[ωB97M-V/SMD//B3LYP-D4] first transition state in the aqueous cleavage of the Zr-N bond of ZrF3-NH2 (a cluster model of the oxidised surface of a nitride of Zr) by HF2⁻, 3 further explicit waters, etchant at 1 mol/L, a path on which the metal first binds the new group; at this point: Zr-F forms and H transfer: Wiberg bond order between the central Zr and the leaving N = 0.34, charge of the central Zr in Knizia's intrinsic atomic orbital scheme = 1.82 e, IAO charge on the leaving N = -0.80 e, Wiberg bond index of the forming Zr–F bond = 0.09